the gas-phase dissociation Ru(CO)3(NMe3) → Ru(CO)2(NMe3) + CO was studied in PBE0-D3(BJ)//ωB97X-D3(BJ) (remark: not checked against measurements), where its bond dissociation energy at 0 K equals 1.80 eV. Within r²SCAN-D4//ωB97X-D3(BJ), the gas-phase dissociation HMe-amd → Me-amd + H (parent molecule: N,N'-dimethylacetamidine) (remark: not checked against measurements) is found to have a bond dissociation energy at 0 K of 3.80 eV.